Computed values

At the PBEsol + Boltzmann transport with a constant mean free path level, cubic LuH2 (r2SCAN-relaxed structure) (remark: the same calculation in r2SCAN missed its lab check) shows an initial slope dρ_H/dB of the ordinary Hall resistivity at 295 K (negative if electron-like) of 0.137 ×10⁻¹⁰ m³/C.
At the PBEsol + Boltzmann transport with a constant relaxation time level, Sc3Cu4Ge4 (Immm) (r2SCAN-optimized geometry with lattice parameters a < b < c) (remark: the same calculation in r2SCAN missed its lab check on Hall coefficients for a constant mean free path; a component's sign depends on the scattering that is assumed; so anisotropic that a polycrystal's value can lie far from the mean) shows an ordinary Hall coefficient R_0 at 295 K in a weak field parallel to a (negative for electron-like carriers) of 7.13 ×10⁻¹⁰ m³/C, an ordinary Hall coefficient R_0 at 295 K in a weak field parallel to b (negative for electron-like carriers) of -2.50 ×10⁻¹⁰ m³/C, an ordinary Hall resistivity per unit field ρ_H/B at 295 K for weak B along c (negative for electron-like conduction) of 10.4 ×10⁻¹⁰ m³/C and an ordinary Hall coefficient R_0 in the weak-field limit at 295 K, averaged over directions (negative for electron-like carriers) of 5.02 ×10⁻¹⁰ m³/C.